Simulation summary

Compound; Space group; Method; Calculated band gap [eV]
rhombohedral HgIn₄As₄Se; R3m, #160; r2SCAN+rVV10; 0.0
monoclinic HgZn₂Ge₃I₁₂; Pm, #6; hybrid DFT (HSE06); 1.6
monoclinic CaInP₁₂ON₂₁; P2₁/m, #11; DD-r2SCANH with spin-orbit coupling; 4.3
tetragonal HgInGaSnP₄; I4̄, #82; r2SCAN+rVV10; 0.8
triclinic Mg₇RuMo₁₆O₅₆; P1, #1; hybrid DFT (HSE06); 2.3
LiReO3; R3c; DFT (r2SCAN); 0.0
orthorhombic Mo₃OS₅; Cmc2₁, #36; DFT (r2SCAN); 1.1
tetragonal Cd₂SiS₄; I4̄2m, #121; hybrid DFT (HSE06); 3.3
Sr9Bi2Te6; P21/c; hybrid DFT (HSE06); 1.5
Mg2HfSn2Se8; P212121; r2SCAN+rVV10; 1.0
rhombohedral Mg₉Zn₂As₄Te₅; R3̄m, #166; hybrid DFT (HSE06); 1.4
LaYO2(CN2); P21/c; r2SCAN+rVV10; 3.6
monoclinic Cu₂Si₇O₁₅; P2₁, #4; HSEsol; 3.4
monoclinic Na₂NiGa₆Al₂₀O₄₁; C2/m, #12; hybrid DFT (HSE06); 4.4
AgInSi2O6; C2/c; hybrid DFT (HSE06); 3.7
orthorhombic SrNb₂O₄; Pmmn, #59; hybrid DFT (HSE06); 1.9